First-principles data

InHg2CsTe4 [I222] by TM => average electron effective mass 0.25 m0
AgCa2LiCl6 [R3], under biaxial strain of +2% in the (0001) plane by r²SCAN => average electron effective mass 0.53 m0
ZnSnS2 [P63mc] by MVS => average electron effective mass 0.49 m0
ordered Sr0.5Ca0.5O [P-3m1] by PBEsol => average electron effective mass 0.73 m0
CSe2 [Cmce], P = 4 GPa by rVV10 => average electron effective mass 0.62 m0
NaBaHgBi [F-43m], +1% biaxial strain in the (111) plane by MS2 (remark: doubtful) => average electron effective mass 0.17 m0
MgAg2SiS4 [Pmn21], keeping the Ag2CdSiS4 lattice by PBEsol => average electron effective mass 0.22 m0
Li2O [Pnma] by PBEsol => average electron effective mass 0.80 m0